Calculated properties

PET-OMat-S (machine-learned potential) gives ZrSiCSn in No. 25 a lowest optical phonon frequency at Γ (imaginary shown as negative) of -61.56 cm-1.